Calculated properties

Q: What does PBEsol give for rhombohedral AgMgCl₃ [#148]?
A: The electron effective mass m* is 0.32 m₀.

Q: What does rVV10 give for rhombohedral CBrN [#160]?
A: The electron effective mass m* is 0.85 m₀.